Computed values

compound & case & theory & remark & result \\
\hline
Ba + Ir system (two neutral atoms in free space) & b = 0 trajectory on the lowest electronic state found, as a function of relative translational energy & scalar-relativistic CCSD(T) & not checked against measurements; lacks spin-orbit coupling, which matters here & r_min(E = 1 eV) 1.861 Å; r_min(E = 3 eV) 1.802 Å; r_min(E = 10 eV) 1.673 Å; r_min(E = 30 eV) 1.496 Å; r_min(E = 100 eV) 1.256 Å \\
Cl + Ar system (two neutral atoms in free space) & b = 0 trajectory on the lowest electronic state found, as a function of relative translational energy & scalar-relativistic ωB97M-V & not checked against measurements & r_min(E = 1 eV) 2.200 Å; r_min(E = 3 eV) 1.920 Å; r_min(E = 10 eV) 1.583 Å; r_min(E = 30 eV) 1.255 Å; r_min(E = 100 eV) 0.967 Å; r_min(E = 300 eV) 0.701 Å \\
Be + Zr system (two neutral atoms in free space) & b = 0 trajectory on the lowest electronic state found, as a function of relative translational energy & scalar-relativistic CCSD(T) & not checked against measurements & r_min(E = 1 eV) 1.894 Å; r_min(E = 3 eV) 1.612 Å; r_min(E = 10 eV) 1.282 Å; r_min(E = 30 eV) 1.032 Å; r_min(E = 100 eV) 0.771 Å; r_min(E = 300 eV) 0.543 Å \\
an isolated pair of neutral Br and Nb atoms & lowest electronic state found, head-on collision, by centre-of-mass energy & scalar-relativistic Hartree-Fock & not checked against measurements & r_min(E = 1000 eV) 0.631 Å; r_min(E = 3000 eV) 0.4534 Å \\
Na + Ba system (two neutral atoms in free space) & b = 0 trajectory on the lowest electronic state found, as a function of relative translational energy & scalar-relativistic Hartree-Fock & not checked against measurements & r_min(E = 1000 eV) 0.528 Å; r_min(E = 3000 eV) 0.3524 Å \\
Li + Sb system (two neutral atoms in free space) & b = 0 trajectory on the lowest electronic state found, as a function of relative translational energy & scalar-relativistic ωB97M-V & not checked against measurements & r_min(E = 1000 eV) 0.3345 Å; r_min(E = 3000 eV) 0.202 Å \\
system of two uncharged Tc atoms in free space & b = 0 trajectory on the lowest electronic state found, as a function of relative translational energy & scalar-relativistic PBE0 & not checked against measurements & r_min(E = 1000 eV) 0.679 Å; r_min(E = 3000 eV) 0.4811 Å \\
an isolated pair of neutral Ti and Fe atoms & lowest electronic state found, head-on collision, by centre-of-mass energy & scalar-relativistic PBE0 & not checked against measurements & r_min(E = 1 eV) 1.413 Å; r_min(E = 3 eV) 1.348 Å; r_min(E = 10 eV) 1.228 Å; r_min(E = 30 eV) 1.077 Å; r_min(E = 100 eV) 0.873 Å; r_min(E = 300 eV) 0.687 Å \\
Cu + Cs system (two neutral atoms in free space) & b = 0 trajectory on the lowest electronic state found, as a function of relative translational energy & scalar-relativistic MP2 & not checked against measurements & r_min(E = 1 eV) 2.015 Å; r_min(E = 3 eV) 1.857 Å; r_min(E = 10 eV) 1.622 Å; r_min(E = 30 eV) 1.378 Å; r_min(E = 100 eV) 1.105 Å \\
an isolated pair of neutral Mn and Ni atoms & lowest electronic state found, head-on collision, by centre-of-mass energy & scalar-relativistic MP2 & not checked against measurements; far from CCSD(T), as second order isn't enough & r_min(E = 30 eV) 1.130 Å \\
Sr + Pt system (two neutral atoms in free space) & b = 0 trajectory on the lowest electronic state found, as a function of relative translational energy & scalar-relativistic PBE0 & not checked against measurements; lacks spin-orbit coupling, which matters here & r_min(E = 1 eV) 1.840 Å; r_min(E = 3 eV) 1.769 Å; r_min(E = 10 eV) 1.622 Å; r_min(E = 30 eV) 1.428 Å; r_min(E = 100 eV) 1.181 Å \\
Ti + Te system (two neutral atoms in free space) & b = 0 trajectory on the lowest electronic state found, as a function of relative translational energy & scalar-relativistic ωB97M-V & not checked against measurements & r_min(E = 1000 eV) 0.611 Å; r_min(E = 3000 eV) 0.4254 Å \\
an isolated pair of neutral Fe and In atoms & lowest electronic state found, head-on collision, by centre-of-mass energy & scalar-relativistic LDA & not checked against measurements & r_min(E = 1000 eV) 0.609 Å; r_min(E = 3000 eV) 0.4356 Å \\
O + Ar system (two neutral atoms in free space) & b = 0 trajectory on the lowest electronic state found, as a function of relative translational energy & scalar-relativistic PBE0 & not checked against measurements & r_min(E = 1000 eV) 0.3436 Å; r_min(E = 3000 eV) 0.2097 Å \\
He + I system (two neutral atoms in free space) & b = 0 trajectory on the lowest electronic state found, as a function of relative translational energy & scalar-relativistic Hartree-Fock & not checked against measurements & r_min(E = 1 eV) 2.048 Å; r_min(E = 3 eV) 1.681 Å; r_min(E = 10 eV) 1.285 Å; r_min(E = 30 eV) 0.977 Å; r_min(E = 100 eV) 0.703 Å; r_min(E = 300 eV) 0.4758 Å \\
Si + Rb system (two neutral atoms in free space) & b = 0 trajectory on the lowest electronic state found, as a function of relative translational energy & scalar-relativistic r2SCAN & not checked against measurements & r_min(E = 1000 eV) 0.512 Å; r_min(E = 3000 eV) 0.3348 Å \\